Computed values

* cubic Al3Gd3O12Sc2 (#230): r²SCAN (remark: the magnetic order is undecided) net magnetic moment 0.00 μB per atom
* orthorhombic AlHf3O (#63): r²SCAN formation energy -1.31 eV per atom
* hexagonal BHf9W4 (#194): r²SCAN volume 19.3 Å³ per atom
* Ho2WO6 (P2/c), (013) surface: r²SCAN (remark: may be polar) surface energy 1.22 J/m²
* ferroelectric lithium tantalate (#161): DD-r2SCANH with spin-orbit coupling excess of the least direct gap over the band gap by DD-r2SCANH 0.02 eV
* tetragonal Hf2PSiTe2 (#115): r2SCAN+rVV10 net magnetic moment 0.00 μB per atom
* tetragonal InKSe2 (#122), (102) face: r2SCAN+rVV10 surface energy 0.46 J/m²
* Mg2InAsN4 (Pmn21): r²SCAN volume 12.8 Å³ per atom
* monoclinic AuBiO2 (#11): HSE06 with spin-orbit coupling excess of the least direct gap over the band gap by HSE06 with spin-orbit coupling 0.64 eV, narrowing of HSE06's band gap by spin-orbit coupling 0.27 eV
* orthorhombic IrNbSi (#62), (210) face: r²SCAN adsorption energy of whole H2O in r2SCAN -1.09 eV
* tetragonal CaGeRh (#129), (001) face: r²SCAN adsorption energy of H by r2SCAN -0.20 eV, adsorption energy of CH3 by r2SCAN 0.55 eV, adsorption energy of H less that of CH3 by r2SCAN -0.74 eV
* orthorhombic CdS3Zn2 (#36): r²SCAN computed least direct gap 2.28 eV
* tetragonal GeS4Si (#82), Co interstitial (Co_i): r²SCAN binding energy of one added Co atom -1.49 eV, volume that one added Co atom takes up -8.4 Å³, change of the cell's net moment with one Co atom added 1 μB
* hexagonal BaS3Ta (#194), (21-30) face: GGA-PBEsol surface energy 0.33 J/m²
* trigonal HfN3Ti2 (#164), (01-12) face: r²SCAN adsorption energy of whole H2 in r2SCAN -0.12 eV
* tetragonal barium cyanamide: r²SCAN volume 16.3 Å³ per atom
* Nb2C (P-3m1), (0001) surface, slab: large: r²SCAN adsorption energy of H by r2SCAN -1.35 eV, adsorption energy of Cl by r2SCAN -2.88 eV, adsorption energy of H less that of Cl by r2SCAN 1.53 eV
* Cu2HgSnSe3S (Cm): r²SCAN shear modulus 22 GPa, Young's modulus 60 GPa
* cubic B3Ca4LiN6 (#229), neutral N vacancy (V_N): r²SCAN (remark: unsure) change of the net moment by a vacancy 0.00 μB
* tetragonal In3MgSr (#119): r2SCAN+rVV10 elongation of the equilibrium shape 1, flatness of the equilibrium shape 1, share of the equilibrium shape on its main form of face 43 %, mean surface energy of the equilibrium shape 0.799 J/m², formation energy of a 5 nm particle -0.268 eV per atom, sphericity of the equilibrium shape 0.94
* orthorhombic Ga2Rh3Sc (#65), (010) face: r²SCAN surface energy 1.67 J/m²
* orthorhombic Al4Co (#65): r2SCAN, from the Fermi surface mean plasma frequency 4.68 eV
* GdVO4 (I41/amd): r²SCAN net magnetic moment 0.00 μB per atom
* hexagonal Si3Ti3V2 (#193): a learned potential, on slabs that it relaxed and DFT didn't mean surface energy of the equilibrium shape, from slabs that a learned potential relaxed and DFT didn't 2.74 J/m², share of the equilibrium shape on its main form of face, from slabs that a learned potential relaxed and DFT didn't 29 %, flatness of the equilibrium shape, from slabs that a learned potential relaxed and DFT didn't 1.08, elongation of the equilibrium shape, from slabs that a learned potential relaxed and DFT didn't 1, sphericity of the equilibrium shape, from slabs that a learned potential relaxed and DFT didn't 0.97